DFT (r2SCAN) predicts that an In atom (bonded to 5 O; to 6 O without the defect; 3.76 Å from the defect) at an O vacancy holding one H (charge -1; as H on metal; the missing O was bonded to 3 In and 1 Ga; nearest metals In at 2.1 Å, In at 2.3 Å, Ga at 2.4 Å, In at 2.6 Å and Ga at 3.7 Å) in amorphous InGaZnO4 (remark: not checked against measurements; a learned potential made the glass; metals trap two of the electrons, and in HSE06 such forms are almost never as stable as charge +1; without the cell's charged background, about 0.2 eV higher per unit of positive charge; with the core hole its sign may differ) has an initial-state In 1s core-level shift (CLS) from the mean In binding energy in the defect-free film of -0.10 eV and a change in the atom's initial-state In 1s binding energy on introducing the defect of -0.01 eV.